According to r2SCAN, tetragonal La2Pt3AgSi4 (No. 115) has an a-axis lattice constant of 4.314 Å and a unit-cell parameter c of 10.00 Å.
According to MS1, a neutral V_{As} center in tetragonal Pd7GaAs2 (No. 139) (30-atom supercell, elemental reference states) (remark: doubtful: it includes the strain energy of another functional's geometry) has a formation enthalpy of 2.62 eV.
At the HSE06 level, orthorhombic CsSr2SbO5 (No. 71) shows an onset of the high-absorption region (α ≥ 10/μm) of 5.601 eV, a reflectivity R(λ = 589 nm) of 8.655 %, a 589 nm refractive index of 1.834, a k at 589 nm of 0.000, a 193 nm refractive index of 1.954 and a k at 193 nm of 0.406.
According to r2SCAN+SOC, an ultrathin sheet of orthorhombic WOF3 (No. 63) (2 layers thick) has a WF of 5.64 eV.